Calculated properties

formula & space group & system & method & remark & quadrupolar coupling constant C$_{Q}$ of ⁵⁹Co [MHz] \\
\hline
HfZrO4 & Pc & Co on Hf's site, polar orthorhombic phase, Hf and Zr in alternate (001) planes, charge -2, spin 3/2, about C1 symmetry, nucleus: Co with 6 O at 2.08 to 2.28 Å, part of the defect and with the most spin & PBEsol on HSE06 geometries & not checked against measurements & -72.6 \\